Calculated properties

DFT-r2SCAN run on intermetallic Ti4Ta4CrMo (P-1), ε_biax = -2.4% in the (001) plane finished: density of states N(E) averaged over approximately E_F ± 0.2 eV = 1.186 states/eV per atom, energy difference ΔE with respect to the unstrained lattice = 16.95 meV atom⁻¹, ⟨σ_∥⟩ (tension positive) = -6.773 GPa
WC run on Nb (Fddd), at 9 GPa finished: density of states N(E) averaged over approximately E_F ± 0.2 eV = 1.043 states/eV per atom, avg. Fermi velocity v_F = 5.959 10⁵ m/s
DFT-HSE06 run on LuTi2InC (P4/mmm), on the lattice of ScTi2InC finished: density of states N(E) averaged over approximately E_F ± 0.2 eV = 0.454 states/eV per atom
optB88-vdW run on In3O4I (P4/mmm) finished: density of states N(E) averaged over approximately E_F ± 0.2 eV = 0.060 states/eV per atom
WC run on IrRh (P-6m2) finished: density of states N(E) averaged over approximately E_F ± 0.2 eV = 1.437 states/eV per atom, avg. Fermi velocity v_F = 4.199 10⁵ m/s
DFT-PBEsol run on barium nickel phosphide (BaNi2P2) (I4/mmm), ε_biax = +2.4% in the (001) plane finished: density of states N(E) averaged over approximately E_F ± 0.2 eV = 0.710 states/eV per atom, energy difference ΔE with respect to the unstrained lattice = 5.983 meV atom⁻¹, ⟨σ_∥⟩ (tension positive) = 2.556 GPa
revTPSS run on CrB-type VB finished: density of states N(E) averaged over approximately E_F ± 0.2 eV = 0.295 states/eV per atom, avg. Fermi velocity v_F = 4.045 10⁵ m/s
DFT-PBEsol run on ZrCu2Ga (P63/mmc) finished: density of states N(E) averaged over approximately E_F ± 0.2 eV = 0.433 states/eV per atom, Voigt–Reuss–Hill shear modulus = 65.45 GPa, E_VRH = 170.5 GPa, elastic stiffness coefficient c11 = 232.4 GPa, elastic stiffness coefficient c12 = 109.0 GPa, elastic stiffness coefficient c13 = 95.63 GPa